## (101)-oriented alpha-cristobalite SiO2 with 4.9 Q3 Si-OH surface sites per nm², band of the Si-O stretch of O bonded to Ru and Si (mixed with the motion of the slab's own bonds; one mode per cell) at the reacting site after the step O-H* + Ru(EtCp)(dmpd) → O-Ru(dmpd)* + EtCpH (dmpd = 2,4-dimethylpentadienyl), in-plane cell area of 1.6 nm²
r2SCAN+rVV10 results
remark: such values missed their lab check in r2SCAN+rVV10; the product may have lower forms
harmonic wavenumber: 1075 cm-1
harmonic wavenumber with D in place of H: 1071 cm-1